{"formula": "ordered Mg0.5Zn0.5O", "sg": "P3m1", "xc": "DFT (PBEsol)", "volume [Å³ per atom]": 11.9}
{"formula": "ordered Sr0.5Ca0.5TiO3(100) surface", "sg": "I-42m", "case": "5.4-Å-thick slab", "xc": "DFT (PBEsol)", "electron affinity [eV]": 2.38}